According to PET-MAD-S 1.6 (machine-learned potential), substitutional tungsten on the vanadium site (site 1 of 2) in V₃Mo₅ [P4/mmm] (1 in every 12 substituted) has a substitution energy of 0.30 eV.
At the rVV10 level, substitutional yttrium on the indium site (site 1 of 2) in rhombohedral indium monoselenide (1 in every 14 substituted) shows a substitution energy of -1.86 eV.
According to PET-MAD-S 1.6 (machine-learned potential), Ge substituting for Ga (site 3 of 4) in Ga7AlSb8 [Amm2] (1 in 14) has a substitution energy of 0.86 eV.
At the GGA-PBEsol level, substitutional mercury on the gallium site (next to 3 As and 1 Se) in Ga₅As₃Se₃ [Pmm2] (1 in every 30 substituted) shows a substitution energy of 1.35 eV.